With r2SCAN+rVV10, we obtain for TaSeS (space group C2) a net spin moment of 0.00 μB per atom.